Simulation summary

Ca2NiAgC (P4/mmm)
functional: GGA-PBEsol
ΔHf: -0.2 eV per atom

VAg2AsO6 (#2), Pb substituting for Ag (3-fold site), 1 in every 8 substituted
functional: GGA-PBEsol
total magnetization of the cell: 1 Bohr magnetons
highest spin magnetic moment among all atomic sites: 0.216 Bohr magnetons

RhSb3Se8 (R-3m)
functional: r²SCAN+D3(BJ)
density of states within about 0.4 eV of the Fermi energy: 0.379 states/eV per atom

keithconnite (Pd20Te7), I substituting for Te (12-fold site), 1 in every 14 substituted
functional: r²SCAN+rVV10
substitution energy E_sub: 1.2 eV

Sn4ZnCo2 (10-11) surface (#166), 10.8 Å thick
functional: HSE
remark: doubtful: it includes the strain energy of another functional's geometry
surface energy: 1.0 J/m^2

Sn2AuSb (#166)
functional: optB86b-vdW
remark: doubtful: it includes the strain energy of another functional's geometry
ΔHf: -0.1 eV per atom

CdK2GeSe4 (001) surface (#121), 13.6 Å thick
functional: GGA-PBEsol
IP: 5.4 eV

In3Ni2 (#164), Mn substituting for In (11-fold site), 1 in every 18 substituted
functional: GAM
spin polarisation near the Fermi level: -0.95 %
total magnetization of the cell: 4.438 Bohr magnetons
highest spin magnetic moment among all atomic sites: 4.071 Bohr magnetons